Simulation summary

formula & symmetry & system & functional & remark & result \\
\hline
Cs2GeCl2I2 & I4/mmm & - & DFT (PBEsol) & doubtful & ε∞ (isotropic average) 4.965; long-wavelength index of refraction (isotropic average) 2.228 \\
beta-Ge3N4 & P63/m & +1.2% shear strain between [1-100] and [11-20] & DFT (PBEsol) & - & calculated band-gap energy 2.08 eV \\